Computed values

| Formula | Case | Method | Remark | Result |
|---|---|---|---|---|
| hydroxylated β-Ga2O3(010), with 5.8 terminal OH and 5.8 bridging OH per nm² | N atom (in C4H12N2Sn; bonded to 2 C and Sn; one of 2 alike) of the adsorbed product of the step O-H* + O-Sn(NMe2)3* → (O)2Sn(NMe2)2* + HNMe2 (earlier: Sn(NMe2)4 binds at O-H and loses NMe2 as HNMe2), coverage 0.73 per nm² | HSE06 ΔSCF on r2SCAN+rVV10 geometries | its lab check passed, but had no case like this; the product may have lower forms | binding energy Eb of the nitrogen 1s level with respect to the vacuum level of the surface without adsorbates (calibrated to one measured line) 402.43 eV |
| bare GaN (10-10) substrate | surface N atom (bonded to 3 Ga, and to Al of the adsorbate; 0.1 Å above the adsorbate-free surface's top heavy atom; one of 2 alike) beside reacted AlEt3 (split into C2H5Al (on Ga and N) and 2 × C2H5 (on Ga)), surface coverage 1.01 nm⁻² | r2SCAN ΔSCF on r2SCAN+rVV10 geometries | its lab check passed, but had no case like this; other products may be lower | binding energy Eb of the nitrogen 1s level with respect to the vacuum level of the surface without adsorbates (calibrated to one measured line) 401.59 eV; N 1s BE shift from the substrate signal -0.20 eV; initial-state component of the N 1s binding energy shift with respect to the substrate line -0.35 eV; ΔBE_final(N 1s) vs. substrate peak 0.15 eV |
| Al2O3/Ge(001) stack | added N atom (bonded to 3 Ge at 1.90 to 1.92 Å; 1.2 Å into the Ge from the interface) at a Ge dangling bond (backed by three Ge) with N in place of the Ge (charge -2; 1.2 Å into the Ge from the interface) in a stack | r2SCAN ΔSCF on HSE06 geometries | atoms' shifts narrowly missed their lab check; one small model of the interface | N 1s BE (vs. Ge VBM, calibrated to one measured peak) 396.34 eV |
| bare Cu(111) | N atom (in C2H6N; bonded to 2 C, and to 2 Cu of the surface; one of 2 alike) of the adsorbed product of the step Ti(NMe2)3* → Ti(NMe2)2* + NMe2* (earlier: Ti(NMe2)4 dissociates at its bond to NMe2), coverage 1.14 per nm² | RPBE ΔSCF on r2SCAN+rVV10 geometries | its lab check passed, but had no case like this; the product may have lower forms | N 1s BE (vs. EF, one-point calibration to experiment) 397.80 eV |
| SiO2(101) (α-cristobalite, single SiOH: 4.9 nm⁻²) | N atom (in C8H20HfN2; bonded to 2 C and Hf; one of 2 alike) of the adsorbed product of the step O-Hf(NEt2)3* + H → O-Hf(NEt2)2* + HNEt2 (earlier: Hf(NEt2)4 binds at O-H and loses NEt2 as HNEt2), surface coverage 0.61 nm⁻² | r2SCAN ΔSCF on r2SCAN+rVV10 geometries | its lab check passed, but had no case like this; the product may have lower forms | binding energy Eb of the nitrogen 1s level with respect to the vacuum level of the surface without adsorbates (calibrated to one measured line) 402.55 eV |
| monoclinic HfO2(001) hydroxylated to 7.6 bridged OH groups/nm² | N atom (in C12H29N3Ta; bonded to C and Ta) of the adsorbed product of the step O-H* + Ta(NtBu)(NEt2)3 → O-Ta(NtBu)(NEt2)2* + HNEt2, surface coverage 0.95 nm⁻² | HSE06 ΔSCF on r2SCAN+rVV10 geometries | its lab check passed, but had no case like this; the product may have lower forms | binding energy Eb of the nitrogen 1s level with respect to the vacuum level of the surface without adsorbates (calibrated to one measured line) 401.48 eV |
| clean (0001) surface of cobalt | N atom (in C2H5N; bonded to 2 C, and to 2 Co of the surface) of the adsorbed product of the step NMe2* → MeN=CH2* + H* (earlier: NMe2 is adsorbed alone), surface coverage 1.19 nm⁻² | PBEsol ΔSCF on r2SCAN+rVV10 geometries | its lab check passed, but had no case like this; the product may have lower forms | N 1s BE (vs. EF, one-point calibration to experiment) 398.58 eV |
| CoSi2(111) (bare, Si-Co-Si termination) | N atom (bonded to 2 C and Al) of intact adsorbed Al(NMe2)3, surface coverage 0.91 nm⁻² | PBEsol ΔSCF on r2SCAN+rVV10 geometries | its lab check passed, but had no case like this; the hole is probably overscreened in this small cell | N 1s BE (vs. EF, one-point calibration to experiment) 397.84 eV |
| amorphous Al2O3 layer between (001)-oriented TiN electrodes | N atom (bonded to 1 H at 1.04 Å and 3 Ti at 2.14 to 2.16 Å; bonded to the added H; 4.2 Å into the electrode from the electrode's other outer plane) at interstitial H (3.6 Å into the electrode from the electrode's outer plane) in a stack | LAK ΔSCF on r2SCAN geometries | atoms' shifts narrowly missed their lab check; one small model of the interface; the stack has a lower, rebuilt form | Fermi-level-referenced N 1s binding energy (calibrated with one measured line) 397.98 eV; N 1s binding energy shift with respect to the average peak position within the electrode without the defect 0.92 eV |
| hydroxylated monoclinic ZrO2(001), with 7.5 bridging OH per nm² | N atom (in C8H24N4Ta; bonded to 2 C and Ta, and to Zr of the surface; one of 2 alike) of the adsorbed product of the step O-H* + Ta(NMe2)5 → O-Ta(NMe2)4* + HNMe2, coverage 0.93 per nm² | HSE06 ΔSCF on r2SCAN+rVV10 geometries | its lab check passed, but had no case like this; the product may have lower forms | binding energy Eb of the nitrogen 1s level with respect to the vacuum level of the surface without adsorbates (calibrated to one measured line) 402.72 eV |
| bare β-Si3N4(0001) | surface N atom (bonded to 2 Si, and to Ta of the adsorbate; 0.1 Å below the adsorbate-free surface's top heavy atom) beside reacted Ta(NMe2)5 (split into C8H23N4Ta (on N and Si), H (on N) and C2H6N (on Si)), coverage 0.67 per nm² | r2SCAN ΔSCF on r2SCAN+rVV10 geometries | its lab check passed, but had no case like this; the surface is metastable, as it has a lower form; other products may be lower | binding energy Eb of the nitrogen 1s level with respect to the vacuum level of the surface without adsorbates (calibrated to one measured line) 402.07 eV; N 1s BE shift from the substrate signal -0.57 eV; initial-state component of the N 1s binding energy shift with respect to the substrate line -0.06 eV; ΔBE_final(N 1s) vs. substrate peak -0.51 eV |
| amorphous HfO2 layer between (001)-oriented TiN electrodes | N atom (bonded to 6 Ti at 1.97 to 2.46 Å; 2.1 Å from the defect's centre; 4.0 Å into the electrode from the electrode's other outer plane) at interstitial O (3.2 Å into the electrode from the electrode's outer plane) in a stack | LAK ΔSCF on r2SCAN geometries | atoms' shifts narrowly missed their lab check; one small model of the interface; the stack has a lower, rebuilt form | Fermi-level-referenced N 1s binding energy (calibrated with one measured line) 396.25 eV; N 1s binding energy shift with respect to the average peak position within the electrode without the defect -0.81 eV |
| Ru(0001) with 1 ML of H in fcc sites | N atom (in C16H41HfN4, which has no bond to the surface; bonded to H, 2 C and Hf) of reacted Hf(NEt2)4 (turned into C16H41HfN4 (with H from the slab, with no bond to the surface)), surface coverage 0.63 nm⁻² | r2SCAN ΔSCF on r2SCAN+rVV10 geometries | its lab check passed, but had no case like this; other products may be lower; the hole is probably overscreened in this small cell | N 1s BE (vs. EF, one-point calibration to experiment) 400.80 eV |
| bare TiN (100) substrate | surface N atom (bonded to 5 Ti, and to C of the adsorbate; 0.1 Å below the adsorbate-free surface's top heavy atom) beside intact adsorbed CF, surface coverage 0.86 nm⁻² | r2SCAN ΔSCF on r2SCAN+rVV10 geometries | its lab check passed, but had no case like this; at best metastable, as a reacted form is lower | N 1s BE (vs. EF, one-point calibration to experiment) 397.98 eV; N 1s BE shift from the substrate signal 0.77 eV; initial-state component of the N 1s binding energy shift with respect to the substrate line 0.49 eV; ΔBE_final(N 1s) vs. substrate peak 0.28 eV |
| a-Al2O3 on a-InGaZnO4 | added N atom (bonded to 1 Ga at 1.87 Å, 1 Al at 1.98 Å and 2 In at 2.09 to 2.20 Å; 0.6 Å into the amorphous InGaZnO4 from the interface) at an O vacancy with 2 N in place of 2 O beside it (charge +2; 0.8 Å into the amorphous InGaZnO4 from the interface) in a stack | HSE06 ΔSCF | atoms' shifts narrowly missed their lab check; one small model of the interface; includes a wider rearrangement of the stack | N 1s core-level binding energy referenced to the a-InGaZnO4 VBM (calibrated against one experimental line) 393.69 eV |
| distorted cubic TaN(100) without adsorbates | N atom (bonded to 2 C and Si, and to Ta of the surface; one of 2 alike) of intact adsorbed SiH(NMe2)3, surface coverage 0.65 nm⁻² | RPBE ΔSCF on r2SCAN+rVV10 geometries | its lab check passed, but had no case like this; the thin slab distorts; the surface is metastable, as it has a lower form; the slab is probably too thin, so it may be 0.4 eV off; the hole is probably overscreened in this small cell | N 1s BE (vs. EF, one-point calibration to experiment) 399.51 eV; N 1s BE shift from the substrate signal 1.06 eV |
| clean (110) surface of tungsten | N atom (bonded to H, C and N, and to W of the surface) of intact adsorbed benzotriazole, surface coverage 0.88 nm⁻² | RPBE ΔSCF on r2SCAN+rVV10 geometries | its lab check passed, but had no case like this | N 1s BE (vs. EF, one-point calibration to experiment) 400.54 eV |
| amorphous InGaZnO4 surface at a coverage of 6.9 OH per nm² | N atom (bonded to 2 C and Ga) of intact adsorbed Ga(NMe2)3, surface coverage 0.86 nm⁻² | HSE06 ΔSCF on r2SCAN+rVV10 geometries | its lab check passed, but had no case like this; one small patch, and a learned potential made the glass; the surface is metastable, as it has a lower form; a bond of the surface opens | binding energy Eb of the nitrogen 1s level with respect to the vacuum level of the surface without adsorbates (calibrated to one measured line) 402.80 eV |
| bare AlN (10-10) substrate | surface N atom (bonded to 3 Al, and to Sn of the adsorbate; 0.1 Å above the adsorbate-free surface's top heavy atom) beside reacted Sn(NMe2)4 (split into C4H12N2Sn (on Al and N), C2H6N (on Al and N) and C2H6N (on Al)), surface coverage 0.59 nm⁻² | HSE06 ΔSCF on r2SCAN+rVV10 geometries | its lab check passed, but had no case like this; other products may be lower | binding energy Eb of the nitrogen 1s level with respect to the vacuum level of the surface without adsorbates (calibrated to one measured line) 400.78 eV; N 1s BE shift from the substrate signal -0.34 eV |
| clean (0001) surface of titanium | N atom (in C6H12NSi2; bonded to 2 Si, and to 3 Ti of the surface) of reacted SiMe3(NHSiMe3) (split into C6H12NSi2 (on Ti) and 7 × H (on Ti)), surface coverage 0.84 nm⁻² | r2SCAN ΔSCF on r2SCAN+rVV10 geometries | its lab check passed, but had no case like this; other products may be lower | N 1s BE (vs. EF, one-point calibration to experiment) 397.30 eV |